{"formula": "rocksalt CdTe", "sg": "Fm-3m, #225", "xc": "DFT (PBE)", "density ρ [g/cm3]": 6.919, "average nearest-neighbor distance ⟨dNN⟩ [angstrom]": 3.065, "unit-cell edge length a [angstrom]": 6.131, "mean distance d_avg of the 6 nearest atoms from the Cd site [angstrom]": 3.065, "experiment": "CdTe (cubic, F-43m): density 5.86 g/cm³"}
{"formula": "GeTiO3", "sg": "P4mm, #99", "xc": "GW (G0W0@PBE)", "calculated bandgap [eV]": 3.04}
{"formula": "Cd2MgZnS2Se2", "sg": "Fmm2, #42", "case": "-0.8% uniaxial strain along [010]", "xc": "PET-MAD-S 1.6 (machine-learned potential)", "volume [Å3/atom]": 24.7}
{"formula": "WMn", "sg": "R-3m, #166", "xc": "DFT (PBE)", "remark": "not the ground state", "electronic DOS g(EF) [states/eV per atom]": 1.121, "mean Fermi speed [10⁵ m/s]": 4.225, "spin polarisation near the Fermi level [%]": 13.89, "maximum site-projected spin moment [μB]": 1.634, "relative energy E_rel (reference: Cmmm structure) [meV/atom]": 244.3}